Simulation summary

Compound	Symmetry	System	Functional	Remark	Substitution energy E$_{sub}$ [eV]
CsCl-type RhIn	Pm-3m	Bi substituting for Rh, 1 in 16	TM	doubtful: it includes the strain energy of another functional's geometry	3.68
SnMnMg	#129	Ca-for-Mg substitution, 1 out of 8	SevenNet-0 (machine-learned potential)	-	-0.56